Within r2SCAN, a neutral oxygen vacancy (V_{O}) in triclinic MnNbO4 [P-1] is found to have a total magnetic moment difference (cell with one vacancy minus perfect cell) of 2 μ_B.
Within r2SCAN, monoclinic Sc3ZrO6 [P2_1/m] is found to have a specific surface energy of the easiest face in its most favourable termination of 1.28 J/m^2 and a WF of the most easily formed facet in its most stable termination of 3.21 eV.
orthorhombic BiSbS3 [Pnma] was studied in HSE06+D3, where its magnetization M equals 0.0 Bohr magnetons per atom.
the (0 0 1) monoclinic Cu2SnSeS2 surface [Cc] was studied in RPBE (remark: relaxed again to a volume 9% larger than its try's), where its DFT (RPBE) adsorption energy for H* equals -0.22 eV.
rhombohedral NiTc3O8 [R-3m] was studied in r2SCAN+U+rVV10, where its incompressibility equals 83 GPa.
monoclinic Ca7AuV8O16 [C2/m] was studied in HSE06, where its calculated band-gap energy equals 1.7 eV.
Within r2SCAN+rVV10, the (0 0 1) orthorhombic Ag2CdSnTe2Se2 surface [Fmm2] is found to have a surface energy γ of 0.3 J/m^2.
monoclinic Cs2Hg2NiBr8 [C2/m] was studied in r2SCAN+rVV10, where its modulus of rigidity (G) equals 7 GPa and its Young's modulus (Y) equals 17 GPa.
Within r2SCAN+U, the (110) surface of α-MnMoO4 [C2/m] (on: anion) is found to have an adsorption energy of atomic hydrogen on a surface anion of 0.22 eV.
Within r2SCAN, Ir16O45(ClO3) [R3] (no spin) is found to have a cell volume per atom of 11 A^3/atom.
tetragonal Cu2InAlTe4 [I-4] was studied in r2SCAN+rVV10, where its static permittivity ε_s in the screened Coulomb potential of a point charge equals 11.7.
Within r2SCAN+rVV10, the (1 0 0) orthorhombic BaIrZn3 surface [Imma] is found to have a surface energy γ of 1.1 J/m^2.
tetragonal Cd4BeS5 [I-4] was studied in HSE06, where its N_v*K* for holes (HSE06) equals 1.8, its HSE06 hole effective mass along the lightest direction equals 1.02 m_0, its HSE06 hole effective mass along the heaviest direction equals 1.11 m_0, its min[E_VB1(k) − E_VB2(k)] for the top two valence bands near the VBM (HSE06) equals 0.01 eV, its assured hole Fermi surface complexity factor (HSE06) equals 1.8 and its assured valence-band density of states effective mass at the HSE06 level equals 1.57 m_0.
Within r2SCAN, the (10-11) rhombohedral Ti3Nb3Sn2 surface [R32] is found to have a r2SCAN molecular adsorption energy of H2O of -0.90 eV.
Within r2SCAN, tetragonal Ba3GeO5 [I4/mcm] is found to have a modulus of rigidity (G) of 39 GPa and a Young's modulus (Y) of 101 GPa.
Within r2SCAN+rVV10, triclinic Rb2TiTe2Se [P-1] is found to have a modulus of rigidity (G) of 6 GPa and a Young's modulus (Y) of 17 GPa.